Calculated properties

* TaMoS2Se2 (P-6m2), (0001) biaxial strain, ε = -1%: PBE+D3(BJ) volume per atom 18.9 Å³ per atom